At the r2SCAN on HSE06 geometries level, the vacancy–carbon complex (V_O–C_O) in baddeleyite (ZrO2) (charge +1, spin 1/2, on the O site with 4 Zr at a mean 2.21 Å and the O site with 3 Zr at a mean 2.09 Å, about C1 symmetry, nucleus: Zr with 6 O at 2.07 to 2.24 Å and 1 C at 2.38 Å, 2.38 Å from the atom with the most spin) (remark: this charge is never the stable one) shows a quadrupole coupling eQVzz/h of ⁹¹Zr of -22.8 MHz and a net spin on the atom (in its Voronoi cell) of 0.047 electrons.
According to PBEsol on HSE06 geometries, substitutional gallium on the hafnium site (Ga_Hf) in monoclinic ZrHfO4 in Pc, monoclinic (polar orthorhombic phase, Hf and Zr in alternate (001) planes, charge -2, spin 1/2, about C1 symmetry, nucleus: Zr with 7 O at 2.01 to 2.29 Å, 3.46 Å from the atom with the most spin) (remark: this charge is never the stable one) has a quadrupole coupling eQVzz/h of ⁹¹Zr of -24.0 MHz and a net spin on the atom (in its Voronoi cell) of 0.008 electrons.